Simulation summary

We ran r²SCAN on MgHgS$_{2}$ [No. 115] (+2% biaxial strain in the (001) plane) and found that its CBM effective mass is 0.18 mₑ.
We ran GGA-PBEsol on sphalerite-type CdTe (+1.5% biaxial strain in the (001) plane) and found that its CBM effective mass is 0.05 mₑ. In the lab, unstrained CdTe (F-43m) shows an electron mass of 0.11 m_e (density-of-states).